Computed values

[rev-vdW-DF2] (CH3)3CNH2* → CH3C(CH2)(CH3)NH2* + H* step on the (0001) facet of Ru precovered with 1.3 COD per nm², 1.59 nm² cell, cod: 1,5-cyclooctadiene (remark: this method missed its lab check on clean surfaces' barriers; the clean surface's cell may differ in width): ΔΔE_TS (covered − clean, each vs. gas phase) = 0.33 eV
[optB88-vdW//rev-vdW-DF2] the reaction N2H4* → NH2NH* + H* on Rh(211) precovered with 1.7 hfac per nm², 1.78 nm² cell, hfac: hexafluoroacetylacetonate (remark: the same calculation in rev-vdW-DF2 missed its lab check on clean surfaces' barriers; the layer has a lower arrangement that the search missed; the barrier may be too high, as the path starts above the reactants' lowest state; the layer rearranges into a higher form than its reference, and a lower one may exist; the search may have missed a lower arrangement of the layer; the clean surface's cell may differ in width): ΔΔE_TS (covered − clean, each vs. gas phase) = -0.01 eV
[r2SCAN+rVV10//rev-vdW-DF2] the reaction CH3OH* → CH3* + OH* on Ir(211) precovered with 1.6 (MeCp) per nm², 1.82 nm² cell (remark: the same calculation in rev-vdW-DF2 missed its lab check on clean surfaces' barriers; a lower path, on which other bonds change too, may exist; the clean surface's cell may differ in width): ΔΔE_TS (covered − clean, each vs. gas phase) = 0.08 eV